First-principles data

Q: What does DFT-PBEsol give for wurtzite-type Al0.75Sc0.25N doped with zinc on 8.33% of the cation sites and oxygen on 8.33% of the anion sites (single-domain, fully relaxed Al32Sc12Zn4N44O4 supercell, one special quasi-random structure) (remark: not checked against measurements)?
A: The elastic constant C11 is 295 GPa, the elastic constant C12 is 142 GPa, the elastic constant C13 is 124 GPa, the elastic constant C33 is 211 GPa and the elastic constant C44 is 90 GPa.

Q: What does PBEsol ΔSCF on r2SCAN+rVV10 geometries give for a C atom (in C2H6N; bonded to 3 H and N; one of 2 alike) of reacted ZrCp(NMe2)3 (split into C9H17N2Zr (on O and Zn) and C2H6N (on Ga)) on pristine am-InGaZnO4 surface (surface coverage 0.86 nm⁻²) (remark: its lab check passed, but had no case like this; one small patch, and a learned potential made the glass; other products may be lower)?
A: The core-level C 1s binding energy (from the vacuum level of the adsorbate-free surface, calibrated to one measured line) is 290.96 eV.

Q: What does r2SCAN+rVV10 give for an isolated slab with 8 metal-atom layers built from bulk ferroelectric Pca21 Hf0.5Zr0.5O2 in the (101) orientation (polar axis c, Hf and Zr in alternate planes, at +3% biaxial strain, with 1 × (OH⁻ added on the positive face and H⁺ added on the negative face) per 39 Å² cell) (remark: not checked against measurements; includes the effect of the field from its faces' net charge)?
A: The excess energy per surface area (mean of both faces, relative to the equally strained crystal and free H2O at 0 K) is 1.447 J/m², the energy relative to the bulk monoclinic (P21/c) phase without strain and free H2O at 0 K is 543.3 meV per cation and the energy change from the bare film (per pair of charges put on the faces, taking up H2O, negative if favorable) is -2.630 eV.

Task: estimate the ωB97M-V//r2SCAN+rVV10 result for bis(ethylcyclopentadienyl)ruthenium adsorbed on a full inhibitor layer of CF3COOH (bound by CF3COOH + OH* → C2O2F3* + H2O; 3.4 per nm²) on amorphous SiO2 surface bearing 4.1 OH groups per nm² (supercell area of 1.45 nm²) (remark: not checked against measurements; crowded by its periodic images; one patch of a glass that a learned potential made; the slab has a lower form).
Answer: molecular adsorption energy (negative if bound) -0.76 eV